| crystal | symmetry | system | theory | result |
|---|---|---|---|---|
| Zn<sub>2</sub>V<sub>4</sub>O<sub>9</sub> | P-1, No. 2 | - | r2SCAN+U+rVV10 | B<sub>0</sub> 210 GPa |
| HfTi<sub>5</sub>C<sub>4</sub> | C2/m, No. 12 | He<sub>i</sub> center | r²SCAN | interstitial helium binding energy -2.22 eV; effective volume of one added helium atom 3.7 Å3; difference in total cell magnetic moment (with minus without one interstitial He atom) 0.00 Bohr magnetons |
| NaCeFe<sub>4</sub>As<sub>4</sub> | Cmmm, No. 65 | - | r²SCAN | computed electronic band gap 0.00 eV |
| Cu3 Dy1 Mn4 O12 | #204 | - | r²SCAN | mass per unit volume 6.72 g/cm^3; energy relative to the most stable decomposition products 3 meV per atom; Fermi-level density of states 0.20 per eV per atom |
| Sr<sub>3</sub>Hf<sub>2</sub>O<sub>7</sub> | Ccce, No. 68 | - | r²SCAN | electronic part of the relative permittivity at the r²SCAN level 3.89 |
| Sc<sub>3</sub>Sb<sub>2</sub>Se(103) surface | Immm, No. 71 | - | r²SCAN | work function 3.65 eV |
| B32 LiZn | - | - | GGA-PBEsol | mass per unit volume 4.33 g/cm^3; energy relative to the most stable decomposition products -21 meV per atom; Fermi-level density of states 0.30 per eV per atom |
| CeFe2Si2 | I4/mmm | (105) surface | r²SCAN | work function 3.38 eV |